We ran GLLB-SC on AsGaSe (Pnma) and found that its electronic band gap (DFT, GLLB-SC) is 1.90 eV.